Computed values

At the rev-vdW-DF2 level, SiH2N(C(CH3)(NCH3))(CH3) adsorbed on the Ni(111) surface shows a minimum bond length from adsorbed-species nitrogen to surface nickel of 1.96 Å, a minimum bond length from adsorbed-species silicon to surface nickel of 2.16 Å, a minimum bond length from adsorbed-species hydrogen to surface nickel of 1.60 Å, a r_max(C–N), adsorbate-internal bonds of 1.48 Å, a carbon–carbon bond length in the adsorbate of 1.50 Å and a N–Si bond length in the adsorbate of 1.89 Å.